* BaV2O2Cl4 (P-1): a learned potential, which relaxed it where DFT didn't volume V from ML-potential-only geometry optimization 22.64 Å3/atom, formation energy from geometry optimization with a machine learning interatomic potential alone -2.328 eV atom⁻¹, energy relative to competing phases after MLIP-only relaxation 88 meV atom⁻¹